Computed values

rev-vdW-DF2 predicts that Al(CH$_{3}$)$_{3}$* → Al(CH$_{3}$)$_{2}$* + CH$_{3}$* on the (110) face of NiAl, Al/Ni-terminated, with 2.1 PF$_{3}$ nm⁻² preadsorbed (supercell area of 0.94 nm²) has a d$_{TS}$(Al-C), breaking bond of 2.64 Å, a magnitude of the imaginary frequency at the transition state in the rigid-slab approximation of 78 cm⁻¹, a transition-state net Bader charge of the adsorbate of 0.20 e and a ZPE correction to E$_{a}$,fwd of 0.00 eV.
rev-vdW-DF2 gives the reaction Al(N(CH3)2)2(Cp)* → Al(N(CH3)2)2* + (Cp)* on Al-terminated D023-ZrAl3(110) a d$_{TS}$(Al-C), breaking bond of 2.48 Å, a magnitude of the imaginary frequency at the transition state in the rigid-slab approximation of 78 cm⁻¹, a transition-state net Bader charge of the adsorbate of -1.38 e and a ZPE correction to E$_{a}$,fwd of -0.05 eV.